Task: estimate the DFT (PBEsol) result for Bi<sub>2</sub>HfRu<sub>2</sub>Zr [P-4m2].
Answer: calculated bandgap energy 0.0 eV

Task: estimate the DFT (r2SCAN) result for HfNb<sub>8</sub> [I4/mmm] (lattice fixed to that of Nb<sub>8</sub>V) (remark: without LO-TO splitting).
Answer: highest phonon wavenumber at q = 0 (without LO–TO splitting) 229 1/cm

Q: What does DFT (r2SCAN) give for LaY<sub>4</sub> [I4/m]?
A: The volume is 34 A^3/atom.

Q: What does DFT (r2SCAN) give for CoCuRhTi [F-43m]?
A: The calculated bandgap energy is 0.0 eV.

Q: What does N12-SX give for Ge<sub>3</sub>O<sub>4</sub>Sn [Pm]?
A: The calculated bandgap energy is 1.5 eV.

Task: estimate the PET-OMat-S (machine-learned potential) result for AlCu<sub>2</sub>Ta [Fm-3m].
Answer: volume 14 A^3/atom

Task: estimate the PET-MAD-S 1.6 (machine-learned potential) result for Ca<sub>2</sub>ClFH<sub>4</sub>Rb<sub>2</sub> [I4/mmm] (remark: without LO-TO splitting).
Answer: highest phonon wavenumber at q = 0 (without LO–TO splitting) 1213 1/cm

Q: What does DFT (PBEsol) give for Ga<sub>5</sub>IrTa<sub>3</sub> [P-62m]?
A: The bulk modulus B<sub>0</sub> is 180 GPa.

Q: What does DFT (PBEsol) give for Cd<sub>4</sub>Mg<sub>3</sub>S<sub>5</sub>Se<sub>2</sub> [R3m]?
A: The calculated bandgap energy is 1.5 eV.

Task: estimate the rev-vdW-DF2 result for Sb<sub>2</sub>Ti<sub>5</sub>W [P-4m2] (remark: doubtful: the average over energy may be far from the value at the Fermi level itself, and can even change the other way).
Answer: mean density of states in a window of roughly ±0.2 eV centred on E<sub>F</sub> 1.500 states/eV per atom

Q: What does MACE-MPA-0 (machine-learned potential) give for CoMg<sub>5</sub> [P4/mmm] (remark: doubtful: it relaxed to a cell whose proportions differ from the given one's by over 8%)?
A: The Hill shear modulus is 21.55 GPa, the VRH-averaged elastic modulus E is 55.80 GPa, the elastic stiffness coefficient c<sub>11</sub> is 83.28 GPa, the elastic stiffness coefficient c<sub>12</sub> is 25.81 GPa, the elastic stiffness coefficient c<sub>13</sub> is 37.39 GPa and the elastic stiffness coefficient c<sub>33</sub> is 48.92 GPa.

Task: estimate the DFT (LDA) result for FeOSc<sub>3</sub> [Pm-3m].
Answer: mean density of states in a window of roughly ±0.2 eV centred on E<sub>F</sub> 1.060 states/eV per atom, spin polarisation near the Fermi level 16.70 % and maximum local spin moment 1.599 μ_B

Task: estimate the DFT (r2SCAN) result for MgO<sub>5</sub>Zn<sub>4</sub> [I4/mmm] ((100) plane strained biaxially by +0.75%).
Answer: E<sub>strained</sub> − E<sub>unstrained</sub> 1.226 meV/atom and mean in-plane stress σ<sub>∥</sub> (positive = tensile) 2.539 GPa

Q: What does DFT (r2SCAN) give for Ni<sub>2</sub>Ti [Fd-3m] (+1.6% strain along the [001] axis, no transverse cell relaxation)?
A: The average nearest-neighbor distance is 2.486 Å, the shortest Ni–X distance (X in the first shell) is 2.350 Å and the maximum distance from Ni to its first-shell neighbors is 2.369 Å.

Q: What does PET-OMat-S (machine-learned potential) give for CdHgSSe [P3m1]?
A: The elastic stiffness coefficient c<sub>44</sub> is 13.62 GPa, the ν<sub>H</sub> is 0.349, the aggregate compressional wave velocity V<sub>P</sub> is 3.277 km s⁻¹, the transverse sound velocity v<sub>t</sub> of the polycrystalline aggregate is 1.577 km s⁻¹ and the Debye characteristic temperature from elastic data is 172.9 K.

Q: What does hybrid DFT (HSE06) give for Hf<sub>3</sub>N<sub>8</sub>Si<sub>3</sub> [R-3m] (remark: without LO-TO splitting)?
A: The highest phonon wavenumber at q = 0 (without LO–TO splitting) is 928 1/cm.

Task: estimate the DFT (PBEsol) result for Sc2SbTe [R-3m].
Answer: elastic stiffness coefficient c<sub>13</sub> 53.31 GPa, elastic stiffness coefficient c<sub>33</sub> 100.4 GPa, elastic stiffness coefficient c<sub>44</sub> 57.50 GPa, directionally averaged bare plasma frequency 4.248 eV, ω<sub>p</sub> (basal plane) 4.334 eV and Drude ħω_p (c-axis component) 4.071 eV

Q: What does r2SCAN0 give for Pb<sub>7</sub>S<sub>8</sub>Sn [Fm-3m]?
A: The volume is 26 A^3/atom.

Task: estimate the DFT (PBEsol) result for As<sub>2</sub>In<sub>4</sub>PSb [I-4] ((001) plane strained biaxially by +2%) (remark: without LO-TO splitting).
Answer: highest phonon wavenumber at q = 0 (without LO–TO splitting) 286 1/cm

Q: What does DFT (PBEsol) give for LuO<sub>4</sub>Ta [I-4m2]?
A: The directionally averaged hole effective mass (harmonic mean) is 2.558 m_e.

Task: estimate the PET-OMat-S (machine-learned potential) result for Ba2Te2SeS [P1, No. 1] (+2.4% biaxial strain in the (001) plane).
Answer: E<sub>strained</sub> − E<sub>unstrained</sub> 5.429 meV/atom and mean in-plane stress σ<sub>∥</sub> (positive = tensile) 0.944 GPa

Task: estimate the r2SCAN+rVV10 result for IrNi3 [Pm-3m].
Answer: ΔE<sub>f</sub> 0.1 eV atom⁻¹

Q: What does PBEsol+D3(BJ) give for Cd<sub>3</sub>PbSSe<sub>2</sub>Te [Cm]?
A: The volume is 28 A^3/atom.

Task: estimate the r2SCANh result for GaN<sub>4</sub>ScY<sub>2</sub> [Cmmm].
Answer: calculated bandgap energy 1.7 eV